{"formula": "S-modified Mo(100) (15.2 S nm⁻² added to the bare surface)", "case": "recoil ejection of S from the surface, kick along the outward normal to the S atom, which has 3 S-Mo bonds to the surface and is outermost, 0.79 nm² cell at 0 K", "xc": "r²SCAN molecular dynamics", "remark": "this method missed its lab check on differences between elements' cohesive energies", "critical recoil energy [eV]": 6.20, "ratio of the recoil energy threshold to the removal energy with atoms held fixed": 1.04}